Simulation summary

## electron-impact cracking of TiCl3(NH2) gas to TiCl2(NH2)⁺ + Cl + 2e⁻
r2SCAN-D4//ωB97X-D3(BJ) results
remark: not checked against measurements
thermochemical onset at 0 K: 12.11 eV

## electron-impact cracking of Si2Br6 gas to SiBr3SiBr2⁺ + Br + 2e⁻, parent molecule: hexabromodisilane
ωB97M-V//ωB97X-D3(BJ) results
remark: not checked against measurements
thermochemical onset at 0 K: 11.05 eV

## gas-phase dissociative electron attachment e⁻ + Hacac → CH3C(OH)CHCO + CH3⁻, parent molecule: acetylacetone (enol)
B2GP-PLYP-D3(BJ)//ωB97X-D3(BJ) results
remark: not checked against measurements
thermochemical onset at 0 K: 3.74 eV

## electron-attachment-induced fragmentation of vapor-phase FeOBr2 into FeOBr⁻ and neutral Br
r2SCAN-D4//ωB97X-D3(BJ) results
remark: not checked against measurements
thermochemical onset at 0 K: -0.12 eV

## the gas-phase dissociative electron attachment e⁻ + (CF3)2CHOH → (CF3)2COH + H⁻, parent molecule: hexafluoroisopropanol
r2SCAN-D4//ωB97X-D3(BJ) results
remark: not checked against measurements
thermochemical onset at 0 K: 3.14 eV

## the gas-phase ion-pair formation e⁻ + Ir(EtCp)(C2H4)2 → Ir(C2H4)2⁺ + EtCp⁻ + e⁻
r2SCAN-D4//ωB97X-D3(BJ) results
remark: not checked against measurements; a ground state's spin is unsure
thermochemical onset at 0 K: 9.48 eV

## dissociative electron attachment to gas-phase IrO2(OH) forming OH⁻ and IrO2
B2GP-PLYP-D3(BJ)//ωB97X-D3(BJ) results
remark: not checked against measurements
thermochemical onset at 0 K: 1.90 eV

## the gas-phase dissociative ionization e⁻ + MoO2Me → Mo(O)Me + O⁺ + 2 e⁻
ωB97M-V//ωB97X-D3(BJ) results
remark: not checked against measurements
thermochemical onset at 0 K: 20.15 eV